Calculated properties

A (110) film of GdHg (about 13 Å thick) was studied in r2SCAN, where its calculated energy gap equals 0.0 eV. As4Cd2MgO4Y4Zn in #121 was studied in M06-HF, where its calculated energy gap equals 5.8 eV. Within HSEsol, Ba2ZnBi2 in Cmc21 is found to have a calculated energy gap of 0.2 eV. Zr3Cu5 in P4/mmm was studied in SOGGA, where its calculated energy gap equals 0.0 eV. Within HSE06, the (100) surface of Au3Ag2In in Pmmn (4.8 Å film) is found to have a calculated energy gap of 0.0 eV. BeSTe2Zn2(10-10) surface in #186 (slab thickness = 6.9 Å) was studied in HSE12+SOC, where its calculated energy gap equals 2.7 eV. Within HSE06, lithium hexafluorostannate in #150 is found to have a calculated energy gap of 8.0 eV. A (100) film of CaRuSn (about 9 Å thick (on the ordered crystal's own axes)) was studied in HSE06, where its calculated energy gap equals 0.0 eV. Within r2SCAN, triclinic copper tungstate(100) surface (slab thickness = 9.3 Å) (remark: not the ground state; doubtful: the run may have ended in a false, metastable or unconverged electronic or spin state) is found to have a calculated energy gap of 0.5 eV. In the lab, bulk CuWO4 (P-1) shows a band gap of 2.3 eV. Within rVV10, an atomically thin sheet of ordered Hf0.6Zr0.4Se2 in #12 (1-layer) is found to have a calculated energy gap of 0.5 eV. A (100) film of SrMnSi (about 10 Å thick (on the ordered crystal's own axes), with La for the outermost Sr) was studied in PBEsol+DMFT, where its calculated energy gap equals 0.0 eV. Within PBEsol+DMFT, a thin film exposing the (100) face of Hg5Mn2 (~10 Å thick, outermost Hg replaced by Ag) is found to have a calculated energy gap of 0.0 eV. Within HSE06, OSc6Zr2(100) surface in #12 (slab thickness = 5.8 Å) is found to have a calculated energy gap of 0.0 eV. Al4CdSSb4 in #160 was studied in WC, where its calculated energy gap equals 0.7 eV. The (100) surface of BaZn2Bi2 in I4/mmm (7.5 Å film) was studied in BLYP, where its calculated energy gap equals 0.0 eV. FH5Rb2Si(100) surface in #107 (slab thickness = 11.4 Å) was studied in HSEsol, where its calculated energy gap equals 3.5 eV. Within HSE06, AgHfInS3(010) surface in #63 (slab thickness = 22.5 Å) is found to have a calculated energy gap of 0.8 eV. La2YScO6 in P21/c was studied in HSE06, where its calculated energy gap equals 6.2 eV. Within HSE06, CoFe5Rh2 in #139 is found to have a calculated energy gap of 0.0 eV. Within HSE06, Mg4ZnCd3S8 in P1 is found to have a calculated energy gap of 3.3 eV. Ir2MgY3(110) surface in #123 (slab thickness = 9.8 Å) was studied in HSE06, where its calculated energy gap equals 0.0 eV. Within HISS+SOC, CsGaH4 in #62 is found to have a calculated energy gap of 6.6 eV. GaKPo2(101) surface in #140 (slab thickness = 8.2 Å) was studied in HSE06, where its calculated energy gap equals 1.7 eV. Within r2SCAN+rVV10, AtHfN in #59 is found to have a calculated energy gap of 1.5 eV. Within HSEsol, Ga2Gd(10-11) surface in #191 (slab thickness = 10.8 Å) is found to have a calculated energy gap of 0.0 eV. Within HSE06, iridium monoboride(100) surface in #62 (slab thickness = 11.5 Å) is found to have a calculated energy gap of 0.0 eV. GeMo6Nb6Pb2Si in #146 was studied in HSE12, where its calculated energy gap equals 0.0 eV. GeTh2(101) surface in #140 (slab thickness = 11.6 Å) was studied in PBEsol, where its calculated energy gap equals 0.0 eV. Within HSE06, AsC2PTiV3 in #8 is found to have a calculated energy gap of 0.0 eV. CuEu4Ga8Zn7 in #121 was studied in HISS (remark: not the ground state), where its calculated energy gap equals 0.0 eV. AgAs2AuCa2(11-20) surface in #187 (slab thickness = 8.8 Å) was studied in MS0, where its calculated energy gap equals 0.6 eV. GaSe2Y in #160 was studied in HSE06, where its calculated energy gap equals 0.3 eV.